First-principles data

With r²SCAN+rVV10, we obtain for a wurtzite Al0.67Sc0.33N(0001) capacitor with short-circuited Pt(111) electrodes (8 cation planes thick, ordered alloy with zigzag chains of the rarer cation, fcc Pt strained to fit the film, abrupt single-domain model, polarized from bottom to top, with one N vacancy in the layer of cation plane 6 from the bottom, one per 55 Å², neutral cell) (remark: not checked against measurements) a distance between the vacant site and its nearest Sc neighbour in the relaxed structure of 2.09 Å and a distance between the vacant site and its nearest Al neighbour in the relaxed structure of 1.94 Å.